compound, space group, method, result
LiBa2N, P42/nmc, r²SCAN+rVV10, minimum Li–N interatomic distance 2.01 Å; minimum Ba–N interatomic distance 2.70 Å
AgMnZr6, I4/mmm, r²SCAN, density of electronic states at ε_F 0.93 per eV per atom